First-principles data

freestanding HfO2 membrane with (-111) faces and 2 cation layers, derived from the monoclinic P21/c polymorph, after adsorption of 4 H2O per 44 Å² on each of the two surfaces; r2SCAN+rVV10 (remark: not checked against measurements; some molecules are loosely bound and turn easily; sensitive to the arrangement of H); magnitude of the vacuum potential step across the slab 0.00 eV; ionisation energy change ΔIE from the bare film (bulk band-edge reference, two-face average) -1.73 eV
a free-standing (111) film of 5 cation layers cut from monoclinic (P21/c) Hf0.5Zr0.5O2, Hf and Zr in alternate planes, with 4 × (O replaced by NH) on each face per 49 Å² cell; r2SCAN on r2SCAN+rVV10 geometries (remark: not checked against measurements; sensitive to the arrangement of H); magnitude of the vacuum potential step across the slab 0.03 eV